adsorbate-free InAs(001)-β2(2×4), reaction Zn(C2H5)2(g) → ZnC2H5* + C2H5* (dissociative adsorption; ZnC2H5 goes to the As atom and C2H5 to the In atom) at a threefold atom at the trench's edge and the dimer atom that it bears (bare In and bare As), 2.96 nm² slab cell | transition-state theory on rev-vdW-DF2//r2SCAN+rVV10 (remark: r2SCAN+rVV10 missed its lab check on barriers) | log10 k (s⁻¹) for barrier crossing from the adsorbed state, 400 °C: 8.8 | log10 k (s⁻¹) for barrier crossing from the adsorbed state, 550 °C: 9.3 | log10 k (s⁻¹) for barrier crossing from the adsorbed state, 700 °C: 9.8